homogeneous gas reaction in which Pt(PF3)3 oxidatively adds HI to afford PtHI(PF3)3
functional: ωB97X-D3(BJ)
Hirshfeld charge q_Pt in reactant 1: -0.03 e
d(I–H) of the reacting bond in the second reactant: 1.61 Å
Mayer bond order (MBO) of the reactive I–H bond in the second reactant: 0.99
q_Hirshfeld(I) in reactant 2: -0.06 e